DFT results

| Crystal | Symmetry | Theory | Result |
|---|---|---|---|
| orthorhombic Al4Pd2ScSr | Amm2 | DFT (r2SCAN) | average Bader volume per Sr atom 17.4 Å³; average Bader volume per Sc atom 13.2 Å³; average Bader volume per Pd atom 31.8 Å³; average Bader volume per Al atom 15.1 Å³ |
| trigonal Mn2MgRb3F9 | P-3m1 | r2SCAN+U | average Bader volume per Rb atom 22.3 Å³; average Bader volume per Mg atom 4.5 Å³; average Bader volume per Mn atom 9.8 Å³; average Bader volume per F atom 14.2 Å³ |
| tetragonal GaNi15Ti4 | P4/mmm | DFT (r2SCAN) | average Bader volume per Ti atom 8.8 Å³; average Bader volume per Ni atom 12.0 Å³; average Bader volume per Ga atom 11.1 Å³ |
| monoclinic SnCs4O4 | P2_1/c | r2SCAN+rVV10 | average Bader volume per Cs atom 34.5 Å³; average Bader volume per Sn atom 14.1 Å³; average Bader volume per O atom 18.7 Å³ |
| monoclinic La4Sb3S | P2/c | r2SCAN+rVV10 | average Bader volume per La atom 24.2 Å³; average Bader volume per Sb atom 43.3 Å³; average Bader volume per S atom 32.8 Å³ |
| NaAgPuS3 | P21/m | DFT (r2SCAN) | average Bader volume per Na atom 9.5 Å³; average Bader volume per Ag atom 21.5 Å³; average Bader volume per Pu atom 19.0 Å³; average Bader volume per S atom 30.8 Å³ |
| monoclinic AlIn2Ba3 | P2_1/c | DFT (r2SCAN) | average Bader volume per Ba atom 34.6 Å³; average Bader volume per In atom 47.6 Å³; average Bader volume per Al atom 36.7 Å³ |
| Ca3Rh7Ga2 | R-3m | DFT (r2SCAN) | average Bader volume per Ca atom 13.0 Å³; average Bader volume per Rh atom 20.2 Å³; average Bader volume per Ga atom 13.2 Å³ |